Simulation summary

With LDA, we obtain for LiTlBr$_2$ (Cmcm, no. 63) a hole mass (harmonic mean over directions) of 0.669 m_e.